Simulation summary

[r2SCAN+SOC] rhombohedral Ni3 Sn4 (R3̄m): density of states within about 0.4 eV of the Fermi level = 0.386 states/eV per atom
[r²SCAN] tetragonal ordered Ba₀.₇₅Ca₀.₂₅ (P4/mmm): density of states within about 0.4 eV of the Fermi level = 1.465 states/eV per atom
[r²SCAN] TaW2CrN4 (P1): density of states within about 0.4 eV of the Fermi level = 0.336 states/eV per atom, largest spin moment on one atom = 2.619 μB
[TPSS] orthorhombic Mo1 P2 (Cmc2₁), silver at the molybdenum position, 8.33% Ag doping: density of states within about 0.4 eV of the Fermi level = 0.236 states/eV per atom
[WC] orthorhombic Co1 Ni2 Pd3 Ti6 (Cmmm): density of states within about 0.4 eV of the Fermi level = 1.231 states/eV per atom
[r²SCAN] tetragonal Ba2 Cu2 Mg1 (P4/mbm), neutral barium vacancy defect, 40-atom supercell: density of states within about 0.4 eV of the Fermi level = 0.637 states/eV per atom
[rMGGAC] Zr5Ru (C2/m): density of states within about 0.4 eV of the Fermi level = 1.039 states/eV per atom
[HSE12s] trigonal C8 Mo1 Si3 Ta4 (P3m1): density of states within about 0.4 eV of the Fermi level = 0.341 states/eV per atom
[mBEEF] Mg3Pd12Al (P4/mmm), neutral Mg-on-Pd antisite (site 5 of 5), 32-atom cell: density of states within about 0.4 eV of the Fermi level = 0.691 states/eV per atom
[MGGAC] Mg3Y3RhCuZn (P3), neutral Y vacancy, 27-atom cell: density of states within about 0.4 eV of the Fermi level = 0.689 states/eV per atom
[BLYP] TiIrGa5 (P4/mmm), Si substituting for Ga (11-fold site), 20% Si: density of states within about 0.4 eV of the Fermi level = 0.554 states/eV per atom
[HSE] trigonal C6 Hf1 Ta5 (P3̄m1): density of states within about 0.4 eV of the Fermi level = 0.253 states/eV per atom
[r²SCAN] trigonal C2 Mo1 Ta3 (P3m1), neutral molybdenum vacancy defect, 24-atom supercell: density of states within about 0.4 eV of the Fermi level = 0.360 states/eV per atom
[r²SCAN] orthorhombic C3 Mo1 Y3 (Cmcm), neutral carbon vacancy defect (site 2 of 2), 28-atom supercell: density of states within about 0.4 eV of the Fermi level = 0.527 states/eV per atom
[r²SCAN] NaCrF6 (R-3), V substituting for Cr, 1 in 4: density of states within about 0.4 eV of the Fermi level = 0.209 states/eV per atom, spin polarisation near the Fermi level = 99.91 %, net spin moment of the cell = 3 μB, largest spin moment on one atom = 1.016 μB
[HSE] Ta2Sn4Pt2PSe15 (Pm), middle pair: density of states within about 0.4 eV of the Fermi level = 0.203 states/eV per atom
[GGA-PBEsol] orthorhombic Al3 Hf2 Ti2 (Cmmm), sodium at the hafnium position, 1 of 8 replaced: density of states within about 0.4 eV of the Fermi level = 0.693 states/eV per atom
[HSE] tetragonal B1 Ba1 P1 Ru2 (I4mm), neutral ruthenium-on-phosphorus antisite defect, 25-atom supercell: density of states within about 0.4 eV of the Fermi level = 0.331 states/eV per atom
[r²SCAN] Hf5Ti2C7 (P-1), neutral Hf vacancy (site 3 of 3), 42-atom cell: density of states within about 0.4 eV of the Fermi level = 0.237 states/eV per atom
[DFT-LDA] Pd5Cu5B2 (F-43m): density of states within about 0.4 eV of the Fermi level = 0.317 states/eV per atom
[GGA-PBEsol] SrNiSi (P4/nmm): density of states within about 0.4 eV of the Fermi level = 0.673 states/eV per atom
[revTPSS] tetragonal Au2 Nb1 (I4/mmm): density of states within about 0.4 eV of the Fermi level = 0.692 states/eV per atom
[HSE] orthorhombic C1 Hf1 N1 Ti1 (Pmm2), bismuth at the titanium position (next to 2 C and 4 N), 1 of 8 replaced: density of states within about 0.4 eV of the Fermi level = 0.176 states/eV per atom
[BEEF-vdW] monoclinic Hf1 S8 Sn1 Ti2 (C2/m), arsenic at the sulfur position (next to 1 Hf and 2 Ti), 1 of 32 replaced: density of states within about 0.4 eV of the Fermi level = 0.256 states/eV per atom